Calculated properties

Within r2SCAN+rVV10, hexagonal Sm (0001)/hexagonal WC (11-20) is found to have a work of separation per unit area of 3.57 J m⁻², a closest atomic contact across the interface of 2.33 Å and a contact potential difference (CPD) of -1.52 eV. cubic YB12 (110)/rhombohedral Al2O3 (01-12), lattice match 4 was studied in r2SCAN+rVV10 (remark: this method failed a lab check: work of separation), where its work of separation per unit area equals 1.81 J m⁻².